Crystal & Case & Theory & Remark & Result \\
\hline
amorphous Al$_{2}$O$_{3}$ surface bearing 7.2 OH groups per nm² & reaction Mo(CO)6 → Mo(CO)5* + CO at a full inhibitor layer of butanoic acid (bound by nPrCOOH + OH* → C4H7O2* + H2O; 4.5 per nm²), 1.11 nm² cell & optB88-vdW//r2SCAN+rVV10 & not checked against measurements; a surface atom is drawn up, over an unknown barrier; from a constrained structure, not a true saddle; one patch of a glass that a learned potential made; the slab has a lower form & apparent activation energy relative to the separated reactants 4.30 eV; activation barrier from the adsorbed state 4.95 eV \\
InGaZnO$_{4}$ (amorphous, quench rate = 3 K/ps) & O atom (bonded to 1 In, 1 Ga and 1 Zn; 3.38 Å from the defect) at interstitial H (charge -1; as a hydroxyl; nearest metals Ga at 2.4 Å, Zn at 2.5 Å, Zn at 2.9 Å, Zn at 2.9 Å and Ga at 3.1 Å) & LAK on r2SCAN geometries & such values missed their lab check; a learned potential made the glass; metals trap two of the electrons, and in HSE06 such forms are almost never as stable as charge +1 & ¹⁷O C_Q 4.26 MHz \\
amorphous Si-O-C network in which 9% of the atoms are C and none are H (model stoichiometry Si$_{42}$C$_{10}$O$_{64}$) & one H2 molecule, at one cell's lowest site, centred 2.94 Å from the nearest atom of the undisturbed glass, closest contact H to O 2.59 Å & r2SCAN+rVV10 & not checked against measurements; the glass is a bond-switching model & E$_{sol}$ (vs. free gas, < 0 if bound) -0.13 eV; change in zero-point energy on dissolution 0.06 eV \\
Pt(111) without adsorbates & one impact of a neutral 4 eV Xe atom, incident at 45° from the normal, on a line that passes 0.70 Å from Pt at the top and 1.57 Å from Pt at the top, slab at 0 K, depths below the host's highest atom, negative above it & r2SCAN molecular dynamics & one trajectory, not a mean & kinetic energy of the substrate at t = 1.3 fs 0.00 eV; kinetic energy of the substrate at t = 27.2 fs 0.00 eV; kinetic energy of the substrate at t = 53.7 fs 0.00 eV; kinetic energy of the substrate at t = 80.2 fs 0.00 eV; kinetic energy of the substrate at t = 107.5 fs 0.02 eV; kinetic energy of the substrate at t = 137.1 fs 0.13 eV \\